* TaFe2Pb3O9 (space group P-3m1), neutral O vacancy (next to 2 Fe), 30-atom cell, from the pure elements: DFT (PBEsol) (remark: doubtful) formation energy 2.64 eV
* (100)-oriented Nb2Au surface (space group P4/nmm), 5.0 Å thick film: DFT-LDA DOS within ~0.2 eV of E_F 0.755 states/eV per atom
* (11-20)-oriented Ta2N surface (space group P-31m), 10.5 Å thick film: HSE06 hybrid DFT computed bandgap 0.00 eV [experiment: bulk Ta2N (phase not stated): band gap 0 eV (metallic, no gap)]
* Au7AgIn2Sn2 (space group C2/m), gallium substituting for tin, substituted fraction x = 1/4: MS-PBEl (remark: doubtful: it includes the strain energy of another functional's geometry) energy of substitution 0.29 eV